{"compound": "Cd1 H1 Zr3", "space_group": "Pm-3m", "method": "r2SCAN", "mean Bader charge (Zr) [e]": 0.75, "mean Bader charge (Cd) [e]": -1.43, "mean Bader charge (H) [e]": -0.83}
{"compound": "K3NaPb2O6", "space_group": "C2/m", "method": "r2SCAN with spin–orbit coupling", "valence spin splitting [meV]": 0.00, "valence spin splitting coefficient α [eV Å]": 0.00, "conduction spin splitting [meV]": 0.00, "conduction spin splitting coefficient α [eV Å]": 0.00}